Calculated properties

crystal, space group, case, theory, remark, result
Ir1 P1 Te1, "P2₁3, No. 198", temperature: 300, Boltzmann equation in r²SCAN, -, "orientation-averaged phonon thermal conductivity at 300 K from r²SCAN Boltzmann transport calculations 36.32 W/(m·K); lowest directional κL at 300 K (r2SCAN, phonon BTE) 36.32 W/(m·K); ratio of largest to smallest principal lattice thermal conductivity at 300 K from the phonon Boltzmann equation at the r²SCAN level 1.00; r2SCAN average phonon linewidth-to-frequency ratio at 300 K 0.2 %; coherence fraction κC/(κP + κC) at 300 K from r2SCAN BTE calculations 0.20 %"
intermetallic Ca₃Ga₄Al₇, "C2/m, No. 12", -, r2SCAN meta-GGA, -, E_f -0.34 eV per atom
potassium nickel fluoride K₄Ni₃F₁₀, "I4/mmm, No. 139", -, r²SCAN+U, -, min ω_opt(Γ) over both magnetic orders 52 cm⁻¹; spin-phonon shift at the Brillouin zone centre 13 cm⁻¹
cesium barium palladium silicide CsBa₂Pd₂Si₁₅, "F4̄3m, No. 216", -, r2SCAN meta-GGA, -, shear modulus 35 GPa; Young modulus 90 GPa
magnesium selenide Mg₃Se₄, "P4̄2₁m, No. 113", -, r²SCAN+rVV10, -, ρ_calc 3.75 g/cm³; signed distance to the hull of all other phases (positive above) 121 meV atom⁻¹; E_coh 3.47 eV per atom
Ba2 Hf2 O12 Si3, "P2₁2₁2₁, No. 19", -, HSE06 hybrid DFT, -, theoretical electronic band gap 6.47 eV
calcium cobalt oxide Ca₂Co₁₁O₂₂, "P1, No. 1", -, r²SCAN+U, -, volume 11.5 Å³ per atom
cubic antiperovskite Mg₃PN, -, (110) surface plane, r2SCAN meta-GGA, may be polar, E_surf 2.38 J/m2
Ge4 Te5, "P3̄m1, No. 164", -, r2SCAN meta-GGA, -, E_f -0.03 eV per atom
La2 O5 S2 Ti2, "I4/mmm, No. 139", "gap: HSE06, wavelength: 589, thickness: 500", r2SCAN meta-GGA, -, theoretical Kane energy at the minimum direct band gap 0.01 eV
barium praseodymium phosphide BaPr₅P₄, "P3̄m1, No. 164", treated as non-magnetic, r²SCAN+rVV10, -, volume 31.6 Å³ per atom
Ga1 Sb1 Si1 Te1, "R3m, No. 160", -, HSE06+D3, -, theoretical Eg^dir 1.45 eV; ρ_calc 5.24 g/cm³; signed distance to the hull of all other phases (positive above) 97 meV atom⁻¹
pyrochlore La₂Hf₂O₇, -, -, Boltzmann equation in r²SCAN, -, "coherence fraction κC/(κP + κC) at 300 K from r2SCAN BTE calculations 19.81 %; ratio of largest to smallest principal lattice thermal conductivity at 300 K from the phonon Boltzmann equation at the r²SCAN level 1.00; lowest directional κL at 300 K (r2SCAN, phonon BTE) 2.92 W/(m·K); mean phonon Γ/ω at 300 K (r2SCAN BTE) 4.09 %; orientation-averaged phonon thermal conductivity at 300 K from r²SCAN Boltzmann transport calculations 2.92 W/(m·K)"
intermetallic ScCuAl₄, "I4/mmm, No. 139", -, r2SCAN meta-GGA, -, "ρph(300 K) along the most conductive axis 11.70 micro-ohm cm; resistivity anisotropy ρ_max/ρ_min 3.15; r2SCAN electron-phonon resistivity at 77 K in the Ziman approximation 1.72 micro-ohm cm; temperature coefficient of the phonon-limited resistivity at 300 K in r2SCAN 0.391 % per K; τ_Drude (300 K, r2SCAN) 17.4 fs; ħω_p (r²SCAN) 4.31 eV"
intermetallic Zr₃Ru₂CuIn₃, "P6̄2m, No. 189", (101̄0) surface plane, r2SCAN meta-GGA, -, E_surf 1.66 J/m2
Al2 C5 N2 Si5, "R3m, No. 160", -, r²SCAN+rVV10, -, shear modulus 175 GPa; Young modulus 416 GPa